First-principles data

r²SCAN run on RbClO2 in Cmcm, no. 63 finished: r2SCAN high-frequency relative permittivity = 2.45
r²SCAN run on Rb2CuTaS4 in Fddd, no. 70 finished: r2SCAN high-frequency relative permittivity = 4.02
r²SCAN run on PbHfO3 in R3m, no. 160 finished: r2SCAN high-frequency relative permittivity = 5.37
r²SCAN run on monoclinic K2TeBr6 finished: r2SCAN high-frequency relative permittivity = 3.91
r²SCAN run on wurtzstannite Cu2CdGeS4 finished: r2SCAN high-frequency relative permittivity = 7.87
r²SCAN run on Ruddlesden-Popper Ba3Zr2S7 in I4/mmm, no. 139 finished: r2SCAN high-frequency relative permittivity = 7.08
r²SCAN run on BaTeS2 in P-421m, no. 113 finished: r2SCAN high-frequency relative permittivity = 7.80
r²SCAN run on Ba2ThSnO6 in C2/m, no. 12 finished: r2SCAN high-frequency relative permittivity = 4.07
r²SCAN run on CsTaTeO6 in P312, no. 149 finished: r2SCAN high-frequency relative permittivity = 3.13
r²SCAN run on Rb3TaS4 in Pnma, no. 62 finished: r2SCAN high-frequency relative permittivity = 3.44
r²SCAN run on Cs3Ag3As2 in R-3m, no. 166 finished: r2SCAN high-frequency relative permittivity = 6.52
r²SCAN run on AgSnCl3 in R3c, no. 161 finished: r2SCAN high-frequency relative permittivity = 4.13
r²SCAN run on KBrCl2 in Pbca finished: r2SCAN high-frequency relative permittivity = 3.08